First-principles data

At the PBE0-D3(BJ)//ωB97X-D3(BJ) level, gaseous Ir(acac)3 (name: tris(acetylacetonato)iridium) (remark: not checked against measurements; the ion is at best metastable) shows an adiabatic electron affinity of -0.01 eV and an anion vertical detachment energy of 0.32 eV.
At the CCSD(T)//ωB97X-D3(BJ) level, gaseous IrH(CO) (name: carbonylhydridoiridium) (remark: not checked against measurements; includes a large, rough spin-orbit shift) shows an adiabatic electron affinity of 2.01 eV.